Computed values

* tetragonal Hf5CN4 (I4/mmm, No. 139): DFT (LDA) calculated energy gap 0.0 eV
* HgIn2Se2Te2 (C2): DFT-HSE06 calculated maximum gap around the Fermi energy 1.267 eV, calculated occupied-unoccupied gap 1.267 eV